Calculated properties

Within WC, a neutral Al-on-Mg antisite in MgAu2ZnAl (space group P3m1) (30-atom cell) is found to have a D(E) averaged from about 0.4 eV below to about 0.4 eV above E_F of 0.249 states/eV per atom.
pentatantalum trisilicide (space group Fmmm, orthorhombic) was studied in HISS, where its D(E) averaged from about 0.4 eV below to about 0.4 eV above E_F equals 0.277 states/eV per atom.
IrPdNi4Ge4Si2 (space group I4mm, tetragonal) was studied in OFR2, where its D(E) averaged from about 0.4 eV below to about 0.4 eV above E_F equals 0.475 states/eV per atom and its ΔH_mix relative to PdNi2Ge2Si (P4mm) and IrNi2Ge2Si (P4mm) equals -3.415 meV per atom.
The point defect Hg_Al in Al2C (space group P6_3/mmc, hexagonal) (1 in 36) was studied in r2SCAN+SOC, where its D(E) averaged from about 0.4 eV below to about 0.4 eV above E_F equals 0.083 states/eV per atom.
Au15AgIn4 (space group P4/mmm, tetragonal) was studied in BEEF-vdW, where its D(E) averaged from about 0.4 eV below to about 0.4 eV above E_F equals 0.327 states/eV per atom.
Within HISS, the neutral point defect V_Lu in C15 LuRh2 (space group Fd-3m, cubic) (24-atom cell) is found to have a D(E) averaged from about 0.4 eV below to about 0.4 eV above E_F of 0.489 states/eV per atom.
A two-dimensional structure of PtVMoSe6 was studied in r2SCAN, where its D(E) averaged from about 0.4 eV below to about 0.4 eV above E_F equals 0.525 states/eV per atom.
α-Cu3V2O8 (space group P-1) was studied in PBEsol, where its D(E) averaged from about 0.4 eV below to about 0.4 eV above E_F equals 0.319 states/eV per atom, its spin polarisation near the Fermi level equals -37.27 % and its largest on-site spin moment equals 0.505 Bohr magnetons.